Within rev-vdW-DF2, H_Si in CoSi2(110) (Co/Si-terminated, site depth 1.9 Å) is found to have a H z-coordinate relative to the top atoms of the clean slab (positive towards vacuum) of -2.20 angstrom, a H off-centering distance of 0.41 angstrom, a nearest-neighbor H–Co distance of 1.70 angstrom, a Bader charge of the hydrogen atom of -0.23 e and a maximum host-atom displacement of 1.00 angstrom.